DFT results

trigonal HfSSe (P3m1, no. 156) | PBE+D3(BJ) | G_VRH 27.36 GPa | Young's modulus E in the Hill approximation 66.23 GPa | elastic stiffness coefficient c11 131.9 GPa | elastic stiffness coefficient c12 25.45 GPa | elastic stiffness coefficient c13 8.74 GPa
rhombohedral ScBi2FeO6 (R3, no. 146), under +4.5% shear between [11-20] and [0001] | r2SCAN+rVV10 (remark: not the ground state) | magnetization M 0.50 μB per atom